crystal, space group, system, theory, remark, result
CH2CH2I on Cp-precovered Rh(111) (1.9 Cp/nm²), -, surface cell area 1.57 nm², rev-vdW-DF2, an adsorbed state may be short-lived, net charge of the adsorbed species by Bader analysis -0.06 e; change in surface work function after adsorption -0.19 eV; largest harmonic frequency of the adsorbed species 3005 1/cm
ferroelectric orthorhombic hafnium oxide, -, "Si_Hf-Zr_Hf, charge -1, spin 1/2, about C1 symmetry, nucleus: O with 1 Si at 1.71 Å and 2 Hf at 2.11 to 2.23 Å, 1.71 Å from the atom with the most spin", DD-PBE0 on HSE06 geometries, the electron may be partly the host's own, Fermi contact hyperfine coupling a_iso of ¹⁷O -52.4 MHz; A_dip(¹⁷O) (A∥ = A_iso + 2A_dip) -7.71 MHz; ¹⁷O CQ 3.26 MHz; local spin population from Voronoi analysis 0.049 electrons
diffusion of the interstitial C along the Σ7 (321)[-111] symmetric tilt grain boundary in CsCl-type NiAl, -, -, PBEsol, not checked against measurements, E_segr vs the same defect in bulk NiAl (<0 = bound) -1.76 eV
AuAl2, Fm-3m, "Re on Au's site, rich limits set by the pure elements or spontaneous vacancies, ignoring other compounds", r²SCAN, not checked against measurements, "Re impurity formation energy in the Au-rich limit, referenced to bulk Re 2.17 eV; Re impurity formation energy in the Al-rich limit, referenced to bulk Re 0.72 eV"
alpha-quartz germanium dioxide, "P3_121, #152", "Si_Ge-Y_Ge, charge 0, spin 1/2, about C1 symmetry, nucleus: Ge with 4 O at 1.73 to 1.80 Å, 1.8 Å from the atom with the most spin", r²SCAN on HSE06 geometries, "a lower, rearranged state exists", nuclear quadrupole coupling constant CQ of ⁷³Ge -15.7 MHz; local spin population from Voronoi analysis -0.010 electrons
CH3OH* → CH3O* + H* on Mo(110) precovered with 8.0 O/nm², -, surface cell area 1.12 nm², r²SCAN+rVV10//rev-vdW-DF2, the same calculation in rev-vdW-DF2 missed its lab check on clean surfaces' barriers; any barrier to entering the layer is left out, saddle-point energy with respect to the gaseous reactant -0.40 eV
hydrogen-terminated AlN(0001) surface, -, "reaction H2O(g) + H* → OH* + H2(g) (exchange with a surface group; the molecule's H atom bonds to the surface group's H atom, and the rest of the molecule stays on the surface) at a surface Al atom, 75% H coverage of the top-layer atoms, lateral cell area 1.00 nm²", HSE06-D3(BJ)//r²SCAN+rVV10, not checked against measurements; a higher saddle may lie on the way; the saddle covers only a later part of the step; the saddle covers only part of the step; the saddle may be that of another motion, reverse reaction barrier relative to the adsorbed product state 0.09 eV
"wz-Zn0.67Mg0.33O with Sc and compensating vacancies on 12.5% and 6.25% of the cation lattice sites, respectively", -, "zero pressure, one Zn23Mg16Sc6O48 SQS", LDA, the same calculation in HSE06 missed its lab check, computed energy band gap (counting any defect levels) 1.51 eV
amorphous SiBCN with 8% H (modelled as Si28B24N54C8H10), -, "reaction Si-C + CH3OH → Si-OCH3 + H-C of one molecule with one Si-C bond, at one 1.82 Å bond picked for a low transition state, with the attacked Si bonded to 3 N and 1 C, and the leaving C to 1 B and 2 Si at angles of 106° and 133° to the bond, before the molecule comes", r²SCAN+rVV10, the glass is a bond-switching model, Bader charge on Si at the site of attack 3.04 e; atoms-in-molecules (AIM) net charge of the leaving carbon -2.58 e
the gas-phase protolysis Sn(CH3)4 + CH3C(O)OH → Sn(CH3C(O)O)(CH3)3 + CH4, -, -, r²SCAN-D4//ωB97X-D3(BJ), the same calculation in ωB97M-V missed its lab check on activation energies, "Δ‡H at 298 K (singlet PES, referenced to separated reactants) 78.1 kJ mol⁻¹"
parallel GaSe bilayer along the AbbA BccB → AbbA CaaC sliding path, -, "compressed along the stacking direction at 2 GPa, stacking written bottom first, anions in caps", r²SCAN+rVV10, this method missed its lab check, Frenkel–Kontorova soliton width for a shear wall 3.06 nm
gaseous SeH(hmds), -, name: (bis(trimethylsilyl)amido)hydridoselenium, binary-encounter-Bethe (BEB) theory on Hartree-Fock orbitals with an ωB97M-V threshold, not checked against measurements, 70 eV total electron ionisation (EI) cross-section 29.6 Å²; 100 eV total electron ionisation (EI) cross-section 28.4 Å²; 200 eV total electron ionisation (EI) cross-section 22.0 Å²; 500 eV total electron ionisation (EI) cross-section 12.7 Å²; 1000 eV total electron ionisation (EI) cross-section 7.61 Å²